Calculated properties

compound  case  theory  remark  segregation energy from the fifth atomic layer to the top atomic layer (a site that bears an adatom) (negative if favourable) [eV]
In-adatom-stabilized clean InN(0001)-(2×2) surface  neutral Mg atom on In's site, periodic surface cell, 1.30 nm²  HSE06-D3(BJ)//r2SCAN+rVV10  r2SCAN+rVV10 missed its lab check; includes a rearrangement of the surface; the polar slab has an unscreened field  -0.62
H-covered GaN(0001) with a 2×2 N-adatom reconstruction  neutral Zn atom on Ga's site, periodic surface cell, 1.05 nm²  rev-vdW-DF2//r2SCAN+rVV10  r2SCAN+rVV10 missed its lab check; includes a rearrangement of the surface; the polar slab has an unscreened field  -0.44